Computed values

Compound & System & Functional & Remark & net growth per cycle of iridium at a deposition temperature of 100 °C [atoms/nm²] & net growth per cycle of iridium at a deposition temperature of 200 °C [atoms/nm²] \\
\hline
thermal ALD of Ir on Ir(111) from Ir(CH2CHCH2)3, then CH3OH & doses: 10 Pa for 2 s then 100 Pa for 10 s, with 5 s purges & a mean-field microkinetic model on rev-vdW-DF2 (worse than guessing on published processes) & this model missed its lab check; the precursor already loosens a ligand as it lands; the model has no sink for the precursor's carbon, so any that stays limits growth; no growth of Ir, with solid C favoured; that may be false, as this functional puts deposition too far uphill & 0.00 & 0.043 \\